First-principles data

Bi2Cr3O12 [#15] was studied in r2SCAN+rVV10, where its net magnetization equals 0.00 μB/atom.
Within r2SCAN, ordered Cs0.5Li0.5BC7 [#51] is found to have a net magnetization of 0.00 μB/atom.
Within r2SCAN+rVV10, CuBTe [#202] is found to have a net magnetization of 0.00 μB/atom.
TiTa2S9 [#11] was studied in r2SCAN+rVV10, where its net magnetization equals 0.00 μB/atom.
Al14Si3N18 [#156] was studied in r2SCAN, where its net magnetization equals 0.00 μB/atom.
Within r2SCAN+rVV10, CsK4NaIn2NHS5 [#1] is found to have a net magnetization of 0.00 μB/atom.
Within r2SCAN, CuSbTe [#1] is found to have a net magnetization of 0.00 μB/atom.
LaMoO5 [#2] was studied in r2SCAN+U, where its net magnetization equals 0.00 μB/atom.
TeO2 [#88] was studied in r2SCAN+rVV10, where its net magnetization equals 0.00 μB/atom.
Within r2SCANh, Cu15In8Al8RhS32 [#3] is found to have a net magnetization of 0.03 μB/atom.
YMgBePN4 [#82] was studied in r2SCAN, where its net magnetization equals 0.00 μB/atom.
Ba3BiAs3 [#198] was studied in r2SCAN+rVV10, where its net magnetization equals 0.00 μB/atom.
Within r2SCAN, Tl2ZnSnS4 [I-42m] is found to have a net magnetization of 0.00 μB/atom.
Within r2SCAN, NaZnSiO2(BO3) [#79] is found to have a net magnetization of 0.00 μB/atom.
Within r2SCAN+rVV10, YSbCl3 [#147] is found to have a net magnetization of 0.00 μB/atom.
TlLaSi2O6 [C2/c] was studied in r2SCAN, where its net magnetization equals 0.00 μB/atom.
Within HSEsol, CsPb2Nb3O10 [#26] is found to have a net magnetization of 0.00 μB/atom.
Within SCAN, PbGaF7 [#74] is found to have a net magnetization of 0.00 μB/atom.
FeNiSb6 [#12] was studied in r2SCAN, where its net magnetization equals 0.00 μB/atom.
Within r2SCAN+rVV10, Ca5Bi2Se2 [#12] is found to have a net magnetization of 0.00 μB/atom.
NaTlSnO4 [#62] was studied in r2SCAN, where its net magnetization equals 0.00 μB/atom.
WN2 [#194] was studied in HSE06, where its net magnetization equals 0.00 μB/atom.
Within r2SCAN, CsSc4Ir12Be2Ge2 [I4/mmm] is found to have a net magnetization of 0.00 μB/atom.
Tl16SrLa15Ti15VO64 [#99] was studied in r2SCAN+U+rVV10, where its net magnetization equals 0.00 μB/atom.
Within r2SCAN+rVV10, HfTi3Ge7TcF32 [Cm] (remark: the magnetic order is undecided) is found to have a net magnetization of 0.11 μB/atom.
Within r2SCAN+rVV10, ordered MgIn0.75Al1.25S4 [#2] is found to have a net magnetization of 0.00 μB/atom.
Within r2SCAN, RhPtB2 [#12] is found to have a net magnetization of 0.00 μB/atom.
Within HSE06, WO3 [Pnma] is found to have a net magnetization of 0.00 μB/atom.
V6CN [#1] was studied in r2SCAN, where its net magnetization equals 0.00 μB/atom.
Cs4Cd6S9 [P1] was studied in r2SCAN, where its net magnetization equals 0.00 μB/atom.
Within r2SCAN, Zr3CoSi3 [C2/m] is found to have a net magnetization of 0.00 μB/atom.
ordered BeGe0.5Si0.5As2 [#82] was studied in HSE06, where its net magnetization equals 0.00 μB/atom.